Computed values

Q: What does DD-r2SCANH give for a neutral In vacancy in InAl3P3As in Cm (48-atom cell)?
A: The net spin moment of the cell is 3 μB and the largest spin moment on one atom is 0.434 μB.

Q: What does r2SCAN+rVV10 give for a neutral H interstitial defect in BaIrPdO$_6$ in P312 (27-site supercell)?
A: The net spin moment of the cell is 8 μB and the largest spin moment on one atom is 1.202 μB.

Q: What does PBEsol give for a Mn atom occupying a Fe lattice site in FePS in P2$_1$/c (site fraction 1/12) (remark: doubtful: the cell isn't fully relaxed)?
A: The net spin moment of the cell is 1 μB and the largest spin moment on one atom is 0.663 μB.

Task: estimate the WC result for Te substituting for B in zinc-blende BP in F-43m (1 in 27) (remark: doubtful).
Answer: net spin moment of the cell 0.000 μB and largest spin moment on one atom 0.000 μB

Task: estimate the vdW-DF-cx result for Sb substituting for Se (site 1 of 3) in Ag3PSe4 in Pmn21 (1 in 16).
Answer: net spin moment of the cell 0.997 μB and largest spin moment on one atom 0.446 μB

Q: What does r2SCAN give for a N atom occupying an O lattice site in La$_4$MnOS$_6$ in P6$_3$mc (site fraction 1/4) (remark: not the ground state)?
A: The net spin moment of the cell is 19 μB and the largest spin moment on one atom is 4.363 μB.

Task: estimate the r2SCAN result for a neutral missing Fe atom in NaFeAlH$_6$ in P312 (72-site supercell) (remark: doubtful: the run may have ended in a false, metastable or unconverged electronic or spin state).
Answer: net spin moment of the cell 2 μB and largest spin moment on one atom 0.365 μB

Task: estimate the LDA result for Al substituting for Ge in ZrGeSiN4 in I212121 (1 in 4) (remark: doubtful: the moment doesn't fit the electron count, so bands are partly filled on this k-mesh).
Answer: net spin moment of the cell 0.836 μB and largest spin moment on one atom 0.230 μB

Task: estimate the r2SCAN result for a Gd atom occupying an Y lattice site (site 2 of 3) in B-type Y$_2$O$_3$ (site fraction 1/18).
Answer: net spin moment of the cell 7 μB and largest spin moment on one atom 6.909 μB

Q: What does TASK give for Bi substituting for S (site 2 of 2) in SiS2 in P21/c (1 in 24)?
A: The net spin moment of the cell is 1.001 μB and the largest spin moment on one atom is 0.461 μB.

Task: estimate the TASK result for an As atom occupying a Se lattice site (4-fold site) in La$_2$Se$_3$ in P2$_1$/m (site fraction 1/24).
Answer: net spin moment of the cell 1 μB and largest spin moment on one atom 0.312 μB

Task: estimate the r2SCAN result for a Co atom occupying a Pd lattice site in a sheet of PdF$_4$ (site fraction 1/4) (remark: doubtful: the moment doesn't fit the electron count, so bands are partly filled on this k-mesh).
Answer: net spin moment of the cell 2.783 μB and largest spin moment on one atom 2.480 μB

Q: What does PBEsol give for a neutral Li interstitial defect in KB$_2$SbO$_6$ in R$\bar{3}$ (40-site supercell)?
A: The net spin moment of the cell is 1 μB and the largest spin moment on one atom is 0.183 μB.

Task: estimate the r2SCAN result for a vanadium atom occupying a S lattice site in γ-CaSO$_4$ in P6$_4$22 (site fraction 1/6).
Answer: net spin moment of the cell 1 μB and largest spin moment on one atom 0.203 μB

Task: estimate the EV93 result for a neutral O self-interstitial in KAgCO$_3$ in Pcca (24-site supercell).
Answer: net spin moment of the cell 1.998 μB and largest spin moment on one atom 0.679 μB

Task: estimate the MS1 result for a neutral Cu interstitial defect in Ba$_2$SrB$_2$O$_6$ in C2/m (33-site supercell).
Answer: net spin moment of the cell 1 μB and largest spin moment on one atom 0.048 μB